Calculated properties

gas-phase ligand exchange between RhCl(CO)2 and BH3 to form RhH(CO)2 and BH2Cl by transition-state theory with Eckart tunneling on ωB97M-V//ωB97X-D3(BJ) (remark: not checked against measurements; in ωB97M-V at 300 °C it's limited by collisions, so only an upper bound; overstated, as the saddle lies below the reactants; the pair may be trapped as a complex) => log10 of the rate constant in cm³ molecule⁻¹ s⁻¹ (100 °C, high-pressure limit) -9.2, log10 of the rate constant in cm³ molecule⁻¹ s⁻¹ (200 °C, high-pressure limit) -9.2, log10 of the rate constant in cm³ molecule⁻¹ s⁻¹ (300 °C, high-pressure limit) -9.1, log10 of the rate constant in cm³ molecule⁻¹ s⁻¹ (400 °C, high-pressure limit) -9.1
bimolecular gas-phase addition step SiH4 + MoO2Br2 → Mo(SiH3O)(OH)Br2 by transition-state theory with Eckart tunneling on PBE0-D3(BJ)//ωB97X-D3(BJ) (remark: not checked against measurements; needs a change of spin, so may be far slower; may be far slower at low pressure; a path in another spin may be far faster) => log10 of the rate constant in cm³ molecule⁻¹ s⁻¹ (100 °C, singlet path, high-pressure limit) -34.8, log10 of the rate constant in cm³ molecule⁻¹ s⁻¹ (200 °C, singlet path, high-pressure limit) -30.5, log10 of the rate constant in cm³ molecule⁻¹ s⁻¹ (300 °C, singlet path, high-pressure limit) -27.5, log10 of the rate constant in cm³ molecule⁻¹ s⁻¹ (400 °C, singlet path, high-pressure limit) -25.4
gas-phase oxidative addition WCp2 + CH3OH → WH(CH3O)Cp2 by transition-state theory with Eckart tunneling on PW6B95-D3(BJ)//ωB97X-D3(BJ) (remark: the same calculation in ωB97M-V missed its lab check on rates; needs a change of spin, so may be far slower; may be far slower at low pressure; strong spin-orbit coupling is left out) => log10 of the rate constant in cm³ molecule⁻¹ s⁻¹ (100 °C, singlet path, high-pressure limit) -17.0, log10 of the rate constant in cm³ molecule⁻¹ s⁻¹ (200 °C, singlet path, high-pressure limit) -16.7, log10 of the rate constant in cm³ molecule⁻¹ s⁻¹ (300 °C, singlet path, high-pressure limit) -16.4, log10 of the rate constant in cm³ molecule⁻¹ s⁻¹ (400 °C, singlet path, high-pressure limit) -16.2
gas-phase oxidative addition MoCp(CO)(NO) + H2 → MoH2Cp(CO)(NO) by transition-state theory with Eckart tunneling on ωB97M-V//ωB97X-D3(BJ) (ωB97X-V for some structures) (remark: this method missed its lab check on rates; needs a change of spin, so may be far slower; may be far slower at low pressure; the pair may be trapped as a complex; a path in another spin may be far faster) => log10 of the rate constant in cm³ molecule⁻¹ s⁻¹ (100 °C, quintet path, high-pressure limit) -33.7, log10 of the rate constant in cm³ molecule⁻¹ s⁻¹ (200 °C, quintet path, high-pressure limit) -28.8, log10 of the rate constant in cm³ molecule⁻¹ s⁻¹ (300 °C, quintet path, high-pressure limit) -25.6, log10 of the rate constant in cm³ molecule⁻¹ s⁻¹ (400 °C, quintet path, high-pressure limit) -23.3
gas-phase reaction between TaF5 and CH3 yielding TaF4 and CH3F by abstraction by transition-state theory with Eckart tunneling on ωB97M-V//ωB97X-D3(BJ) (remark: not checked against measurements; strong spin-orbit coupling is left out) => log10 of the rate constant in cm³ molecule⁻¹ s⁻¹ (100 °C, high-pressure limit) -33.0, log10 of the rate constant in cm³ molecule⁻¹ s⁻¹ (200 °C, high-pressure limit) -28.6, log10 of the rate constant in cm³ molecule⁻¹ s⁻¹ (300 °C, high-pressure limit) -25.7, log10 of the rate constant in cm³ molecule⁻¹ s⁻¹ (400 °C, high-pressure limit) -23.6
gas-phase oxidative addition Pt(CH3)2(cod) + CH4 → PtH(CH3)3(cod), cod: 1,5-cyclooctadiene by transition-state theory with Eckart tunneling on ωB97M-V//ωB97X-D3(BJ) (remark: this method missed its lab check on rates; may be far slower at low pressure) => log10 of the rate constant in cm³ molecule⁻¹ s⁻¹ (100 °C, high-pressure limit) -42.5, log10 of the rate constant in cm³ molecule⁻¹ s⁻¹ (200 °C, high-pressure limit) -36.4, log10 of the rate constant in cm³ molecule⁻¹ s⁻¹ (300 °C, high-pressure limit) -32.4, log10 of the rate constant in cm³ molecule⁻¹ s⁻¹ (400 °C, high-pressure limit) -29.5
gas-phase HI activation by PtCl2(CO)2 through oxidative addition to yield PtHCl2I(CO)2 by transition-state theory with Eckart tunneling on CCSD(T)//ωB97X-D3(BJ) (remark: the same calculation in ωB97M-V missed its lab check on rates; may be far slower at low pressure; its basis overbinds saddles with such heavy atoms, so the barrier is probably too low) => log10 of the rate constant in cm³ molecule⁻¹ s⁻¹ (100 °C, high-pressure limit) -28.4, log10 of the rate constant in cm³ molecule⁻¹ s⁻¹ (200 °C, high-pressure limit) -25.2, log10 of the rate constant in cm³ molecule⁻¹ s⁻¹ (300 °C, high-pressure limit) -23.0, log10 of the rate constant in cm³ molecule⁻¹ s⁻¹ (400 °C, high-pressure limit) -21.5
gas-phase reaction between AlH(CH3)2 and CH3 yielding AlH(CH2)(CH3) and CH4 by abstraction by transition-state theory with Eckart tunneling on CCSD(T)//ωB97X-D3(BJ) (remark: this method's rates of abstraction were about tenfold off measurements) => log10 of the rate constant in cm³ molecule⁻¹ s⁻¹ (100 °C, high-pressure limit) -18.9, log10 of the rate constant in cm³ molecule⁻¹ s⁻¹ (200 °C, high-pressure limit) -17.8, log10 of the rate constant in cm³ molecule⁻¹ s⁻¹ (300 °C, high-pressure limit) -16.9, log10 of the rate constant in cm³ molecule⁻¹ s⁻¹ (400 °C, high-pressure limit) -16.3